Within PBEsol, Cd3HgZn2Se6 in Cm, #8 (remark: doubtful: the gap is so narrow that the bands may be inverted) is found to have a hole eff. mass (directional harmonic avg.) of 0.078 m₀.

SrSnWO6 in P312 was studied in HSE06 (remark: doubtful), where its hole eff. mass (directional harmonic avg.) equals 5.975 m₀.

LaYPtCu in Amm2, #38 was studied in PET-MAD-S 1.6 (machine-learned potential), where its lowest zone-center optical phonon frequency (negative if imaginary) equals 67.41 1/cm.

Within HSE06, IrPt2Pd in P4/mmm, #123 (on the lattice of CoPt2Pd) is found to have a lowest zone-center optical phonon frequency (negative if imaginary) of 78.69 1/cm.

MgBi4O8 in P-1, #2 (-2% biaxial strain in the (001) plane) was studied in HSE06 (remark: without LO-TO splitting), where its highest Γ-point phonon frequency equals 604 1/cm.

Mg2Pb2SnS5 in R3m (+1.2% uniaxial strain along [0001]) was studied in PBEsol, where its E_strain equals 0.735 meV/atom and its σ_uniaxial (tensile > 0) equals 0.901 GPa.

PtNi3 in R-3m, #166 was studied in LDA (VWN), where its density of states within about 0.4 eV of the Fermi energy equals 1.620 states/eV per atom, its spin polarization around the Fermi energy equals -45.20 % and its highest spin moment of any atom equals 0.636 μB.

TaVRh2 in P4/mmm, #123 was studied in MS-B86bl, where its density of states within about 0.4 eV of the Fermi energy equals 0.945 states/eV per atom and its energy relative to the composition-weighted average of VRh and TaRh in their P4/mmm forms equals -10.89 meV/atom.

YCuSn in P4/nmm, #129 was studied in HSE06, where its density of states within about 0.2 eV of the Fermi energy equals 0.215 states/eV per atom, its polycrystalline shear modulus in the Voigt-Reuss-Hill approximation equals 42.63 GPa, its Hill-averaged Young's modulus equals 108.2 GPa, its C11 equals 139.1 GPa, its C12 equals 37.80 GPa and its C13 equals 54.04 GPa.

Within mBEEF, Cs2FeCdC6N6 in Fm-3m, #225 is found to have an atomic volume of 20 Å³/atom.

Within GFN1-xTB (tight binding), AlB4As5 in R3m, #160 is found to have a calculated bandgap of 0.0 eV.

Hg3ZnSTe3 in R3m (+2.4% biaxial strain in the (11-20) plane, other dimensions held) was studied in LDA, where its E_strain equals 11.54 meV/atom and its mean in-plane stress σ_∥ (positive = tensile) equals 2.465 GPa.